## 2-QL In$_{2}$S$_{3}$ film (α-In$_{2}$Se$_{3}$ prototype) with AbBcA–BaCcB stacking and an octahedral–octahedral interface, under a normal load of 4 GPa, stacking sequence read from the bottom, uppercase = anion
rev-vdW-DF2 with spin-orbit coupling results
remark: not checked against measurements; a layer's own planes slip at some shifts, so it may keep its form only by symmetry
mean electrostatic potential at the upper layer's atoms minus the lower's: 25.6 mV